DFT results

1. Mo4Si3W (space group No. 140), (101) face, 6.6 Å thin film: DFT (r2SCAN) average nearest-neighbor distance ⟨dNN⟩ 2.525 Å, film thickness (nucleus to nucleus) 5.311 Å, min. internuclear distance 2.453 Å
2. NiRhSi2 (space group No. 99): optPBE-vdW E_f -0.49 eV atom⁻¹